Compound	Space group	System	Functional	Remark	Result	observed
Cs2Rb2OAt2	I4/mmm, #139	-	GGA-PBEsol	without LO-TO splitting	highest zone-center phonon 244 cm-1	-
Sr4Au6GaSi	Fmm2, #42	-	HSE	-	calculated band gap 0.0 eV	-
Na2Li2SSe	P4mm, #99	-	GGA-PBEsol	-	shear modulus (Hill average) 22.39 GPa; Young's modulus (Hill average) 55.18 GPa; elastic constant C11 72.23 GPa; elastic constant C12 7.23 GPa; elastic constant C13 22.29 GPa	-
In5GaP2Bi4	C2, #5	-	r²SCAN	-	density of states within about 0.4 eV of the Fermi level 0.073 states/eV per atom	-
K2AlInTe4	I-42m	-	DFT-LDA	-	hole mass (harmonic mean over directions) 0.626 m_e; shear modulus (Hill average) 14.80 GPa; Young's modulus (Hill average) 36.88 GPa; elastic constant C11 39.14 GPa; elastic constant C12 15.94 GPa	-
ScTiFe3Re	R3m, #160	-	r²SCAN	not the ground state; doubtful	formation energy -0.2 eV/atom	-
L10 PtPd	-	-	r²SCAN	-	lattice constant a 2.770 Å; lattice constant c 3.925 Å; density 16.62 g/cm³; mean distance to the nearest neighbour 2.770 Å	-
CdSiAs2	P-4m2	-	r²SCAN	-	formation energy -0.1 eV/atom	CdSiAs2 (I-42d): formation enthalpy = -74.5 kJ/mol
PdNiAuIn	Pmmm	-	rev-vdW-DF2	-	formation energy -0.3 eV/atom	-
Sc2S3	P-3m1, #164	-	r2SCAN+rVV10	-	volume 22 Å³/atom	-
Cd2Mg3S2Te3	R3m, #160	-	HSE	-	calculated band gap 1.5 eV	-
ScY2AlN4	I-4, #82	-	GGA-PBEsol	-	elastic Debye temperature 398.5 K	-
CsZn2BO3Cl2	R32, #155	-1.5% (0001) biaxial strain, out-of-plane dimension fixed	r²SCAN	-	calculated smallest direct gap 4.821 eV	-
AlN	-	-	GGA-PBEsol	-	bulk modulus 202 GPa	bulk modulus = 205 GPa
wurtzite MgTe	P63mc, #186	applied [11-20]–[0001] shear of +1.5%	r²SCAN	without LO-TO splitting	highest zone-center phonon 266 cm-1	-
NaAuBaTeSe	P2, #3	-2.4% [010] uniaxial strain, lateral dimensions fixed	GGA-PBEsol	-	static dielectric constant 12	-